At the DFT (r2SCAN) level, Ca4N4Si (P21/c, no. 14) shows a highest polar LO phonon frequency of 808 cm^-1.

According to HSE06 + SOC, erniggliite (As2S6SnTl2) has an undoped conductivity σ along lattice vector a divided by scattering time τ at 900 K of 0.00042 ×10¹⁸ per Ω m s and an undoped electrical conductivity over relaxation time along the c axis at 900 K of 0.00032 ×10¹⁸ per Ω m s.